First-principles data

Compound	Symmetry	System	Method	Remark	Net moment [μB per atom]
MnScSi	P4/nmm	(001) slab, film thickness 13.3 Å	HSE06	-	0.77
Al4Ir2Mn	R-3m	(0001) slab, film thickness 20.1 Å	r2SCAN	-	0.45
Ga2TiZr2	P4/mbm	(101) slab, film thickness 5.0 Å	r2SCAN	-	0.20
Mn2O6Ti	P-31m	(10-10) slab, film thickness 16.5 Å	r2SCAN+rVV10	not the ground state	0.67
Cr2S5TeTi	Cm	-	r2SCAN+rVV10	-	0.54
Co2Pt3Cu	P4/mmm	(101) surface, 10.4 Å film	EV93	-	0.82
MoS4Se2Te2Ti3	Cm	-	HSE06+D3(BJ)	-	0.17
K2Ni3S4	Fddd	(010) slab, film thickness 5.0 Å	EV93	-	0.22
CaMnOS	Cmc21	-	r2SCAN+rVV10	not the ground state	1.25
Co2FeRh	I-4m2	(100) slab, film thickness 5.4 Å	r2SCAN+rVV10	-	2.02
FeHf4	I4/m	(100) slab, film thickness 3.8 Å	HSE06	-	0.49
MnCoGe	Pnma	(010) surface, 3.7 Å film	HSE06	-	1.98
Co2PtNi2Al5	-	(101) film, about 8 Å thick (on the ordered crystal's own axes), with Fe for the outermost Al	PBEsol	-	0.35
Co3IrRu	Imm2	(010) slab, film thickness 5.3 Å	r2SCAN	-	1.49
NaCoF3	Cmcm	(110) surface, 5.7 Å film	HSE06	-	0.60
Ni3PdPt	Pm	-	HSE06	doubtful: the cells may be in different spin or electronic states, so their differences needn't come from the stated change	0.74